{"compound": "α-quartz GeO2", "space_group": "P3121", "system": "vacancy of Ge, charge -1, spin 1/2, about C1 symmetry", "method": "PBEsol on HSE06 geometries", "remark": "this charge is never the stable one; another electronic state than HSE06's", "spin population summed over all Ge atoms [electrons]": -0.01, "spin population summed over all O atoms [electrons]": 1.01}